Computed values

With PBEsol, we obtain for CdMgGe2P4 (I-4) (on the lattice of MgCdSi2P4) (remark: without LO-TO splitting) a highest Γ-point phonon frequency of 410 cm⁻¹.
Calculations on Ta3InB8 (P6/mmm) with PET-OMat-S (machine-learned potential) yield an elastic stiffness constant C11 of 473.6 GPa, an elastic stiffness constant C12 of 42.20 GPa, an elastic stiffness constant C13 of 65.61 GPa, an elastic stiffness constant C33 of 210.7 GPa and an elastic stiffness constant C44 of -21.35 GPa.
With r²SCAN, we obtain for ZnAgY4 (P4/mmm) a ρ of 5.421 g/cm³, a ⟨d_NN⟩ of 3.096 Å, an a-axis lattice constant of 3.577 Å, a length of lattice vector c of 12.66 Å and a ⟨d_NN⟩ (Zn site, 12-fold coordination) of 3.235 Å.
Calculations on InPrSe2 (Amm2) with HSE06 yield a largest on-site spin moment of 2.021 Bohr magnetons.